First-principles data

At the HSE06 level, an interstitial technetium atom (Tc_{i}) in diamond cubic Si in Fd-3m, No. 227 (charge -1, spin 1, about Td symmetry, nucleus: Si with 4 Si at 2.36 Å, 6.08 Å from the atom with the most spin, mean of 24 alike) (remark: sensitive to the k-mesh) shows a net unpaired spin inside the atomic Voronoi polyhedron of 0.003 electrons and a net p-electron spin within the atom's projector augmented-wave sphere of 0.001 electrons.